Calculated properties

[MACE-MPA-0 (machine-learned potential)] Ta3Co4Al (P4/mmm): volume = 13.6 Å³ per atom
[TPSS] TiMoCN (R3m, #160), external pressure of 3 GPa: density of states within about 0.2 eV of the Fermi level = 0.386 states/eV per atom, mean Fermi velocity = 5.328 10⁵ m/s